1. thallium bismuth selenide in I4/mcm, no. 140: PET-OMAD-S (machine-learned potential) lowest zone-centre optic mode frequency (negative when imaginary) 19.92 cm⁻¹
2. LiBGeO4 in I-4, no. 82: PBEsol lowest zone-centre optic mode frequency (negative when imaginary) 230.9 cm⁻¹, orientation-averaged phonon thermal conductivity at room temperature 19.41 W/(m K), κ_lat ⊥ c at room temperature 19.64 W/(m K), κ_L along the c axis at room temperature 18.96 W/(m K), average κ_L at room temperature (isotopically pure) 20.17 W/(m K)
3. hexagonal InGaO3 in P63/mmc, no. 194, uniaxial [0001] strain of -0.8%: PET-OMat-S (machine-learned potential) lowest zone-centre optic mode frequency (negative when imaginary) 81.87 cm⁻¹, orientation-averaged phonon thermal conductivity at room temperature 16.93 W/(m K), κ_lat ⊥ c at room temperature 17.87 W/(m K), κ_L along the c axis at room temperature 15.06 W/(m K), average κ_L at room temperature (isotopically pure) 17.00 W/(m K)
4. calcium fluoride in Fm-3m, no. 225: PBEsol lowest zone-centre optic mode frequency (negative when imaginary) 252.9 cm⁻¹, orientation-averaged phonon thermal conductivity at room temperature 9.440 W/(m K), average κ_L at room temperature (isotopically pure) 9.485 W/(m K) [experimental value: thermal conductivity = 9.71 W/(m K) (298 K)]